DFT results

Pb2InSbO6 (space group P4/mmm) by AM05 → electron effective mass 0.31 m_e
Al2Sc2InGa2N7 (space group Imm2) by PET-OMAD-S (machine-learned potential) → lowest optical phonon frequency at Γ (imaginary shown as negative) -160.7 cm⁻¹